Computed values

According to r²SCAN+rVV10, the band of the symmetric P-H stretch of PH2 bonded to Si (one mode per cell) at the reacting site after the step PH3(g) → PH2* + H* (at an adatom and the nearest rest atom (bare Si and bare Si)) on clean Si(111)-2×2 with adatoms (1.5 nm² cell) (remark: the product may have lower forms) has a mean bond distance of the stretching bonds of 1.424 Å and an axial component of the bond's Cartesian interatomic force constant of 19.4 eV/Å².
According to rev-vdW-DF2, the band of the Hf-N stretch of N bonded to two C and Hf (mixed with the rock of CH3 bonded to N; one mode per cell) at the reacting site after the step O-H* + HfCp(NMe2)3 → O-Hf(C5H5)(NMe2)2* + HNMe2 on α-cristobalite SiO2(101) with a single-silanol density of 4.9 nm⁻² (1.6 nm² cell) (remark: the product may have lower forms) has a mean bond distance of the stretching bonds of 2.021 Å.
At the r²SCAN+rVV10 level, the band of the O-H stretch of hydrogen-bonded OH bonded to three Al (one mode per cell) on amorphous Al2O3 with 7.2 OH/nm² (1.1 nm² cell) (remark: one small patch, and a learned potential made the glass) shows a mean bond distance of the stretching bonds of 1.053 Å, an axial component of the bond's Cartesian interatomic force constant of 17.3 eV/Å² and a H···O H-bond distance of 1.47 Å.
According to rev-vdW-DF2, the band of the antisymmetric Si-N stretch of NH bonded to two Si (one mode per cell) at the reacting site before the step N-H* + Hf(NMe2)4 → N-Hf(NMe2)3* + HNMe2 on β-Si3N4(0001) with surface densities of 6.0 nm⁻² for NH2 and 6.0 nm⁻² for NH (1.5 nm² cell) has a mean bond distance of the stretching bonds of 1.718 Å.